Simulation summary

* CdSnGe₂O₆(010) (space group C2/c), 10.0 Å film: LDA ionization energy 5.68 eV
* KP(100) (space group P2₁2₁2₁), 15.0 Å film: PBEsol+D3(BJ) (remark: doubtful: it includes the strain energy of another functional's geometry) surface energy 0.67 J/m²
* LaIrAl, slab model of the (010) surface, about 8 Å thick (on the ordered crystal's own axes): HSE06 computed band gap 0.00 eV
* ZrTa7C4 (space group P3m1): r2SCAN+SOC density of states within about 0.4 eV of the Fermi level 0.354 states/eV per atom
* ZrRuP (space group P31m): rev-vdW-DF2 density of states within about 0.4 eV of the Fermi level 0.528 states/eV per atom
* Y₄AlS₆ (space group C2): PET-MAD-S 1.6 (machine-learned potential) volume 22.0 Å³ per atom
* CdGeO₃ perovskite, Bi_Ge center, 1 in 8: PBEsol net spin moment of the cell 0.922 μB, largest spin moment on one atom 0.124 μB
* perovskite CaPbO₃(001), 5.7 Å film: HSE06 computed band gap 2.26 eV
* Sb₄Te₃ (space group R3̄m), Ti_Sb center (6-fold site), 1 in 16: HSE06 computed gap between filled and empty levels 0.088 eV, net spin moment of the cell 1 μB, largest spin moment on one atom 0.926 μB
* V₅Mo₃ (space group P4/mmm): r2SCAN+rVV10 volume 13.9 Å³ per atom
* TaNiCu(112̄0) (space group P6̄m2), 8.3 Å film: WC computed band gap 0.00 eV
* CaGa₄O₇ (space group C2/c), S_O center (site 1 of 4), 1 in 14: r2SCAN+D3(BJ)-ATM substitution energy 3.05 eV
* TiNbMnRu(110) (space group P4mm), 15.0 Å film: r2SCAN surface energy 2.84 J/m²
* MgLaScIn (space group F4̄3m): HSE06 density of states within about 0.4 eV of the Fermi level 0.571 states/eV per atom
* Cu₂AlGaSeTe₃ (space group Cm): MACE-MPA-0 (machine-learned potential) shear modulus (Hill average) 20.64 GPa, Young's modulus (Hill average) 54.07 GPa, highest zone-centre vibration of the computed cell 334.3 cm⁻¹, energy of mixing from Cu2Ga2SeTe3 and Cu2Al2SeTe3 in the Cm structure -1.216 meV/atom, Poisson's ratio (Hill average) 0.310, longitudinal speed of sound in a polycrystal 3.760 km/s
* elpasolite Rb₂NaCrF₆(110), 5.9 Å film: r2SCAN+rVV10 electron affinity 1.88 eV
* Nb2FeGa3 (space group P63/mmc), (10-10) surface, 8.7 Å film: PBEsol surface energy 1.82 J/m²
* YScAlInN4 (space group P2/m), neutral Sc vacancy, 32-atom cell, from the pure elements: HSE06 (remark: doubtful: it includes the strain energy of another functional's geometry) formation energy 9.90 eV
* LaYC₄ (space group P4/nmm): r2SCAN volume 15.6 Å³ per atom
* Pt₃TiTeSe₇ (space group Cm), nanosheet, 1 layer: HSEsol computed band gap 0.98 eV
* TiNb₁₀ (space group C2/m), Ta_Nb center (site 1 of 5), 1 in 30: r2SCAN lattice constant a 13.61 Å, lattice constant b 4.688 Å, lattice constant c 7.145 Å, mean distance from the doped site to its 8 nearest neighbours 2.868 Å, change in volume per atom 0.020 %
* Sr₅S₄Se(100) (space group C2/m), 6.1 Å film: PBEsol surface energy 1.22 J/m²
* Cr5Pt3 (space group Cmmm), Al substituting for Pt (next to 8 Cr and 4 Pt), 1 in 12: r2SCAN (remark: doubtful: the run may have ended in a false, metastable or unconverged electronic or spin state) density of states within about 0.4 eV of the Fermi level 0.825 states/eV per atom, spin polarisation near the Fermi level 36.17 %, net spin moment of the cell 28.99 μB, largest spin moment on one atom 2.924 μB
* MnPtSe₄ (space group C2/m), nanosheet, 1 layer: r2SCAN+rVV10 (remark: not the ground state) magnetic moment 0.50 μB per atom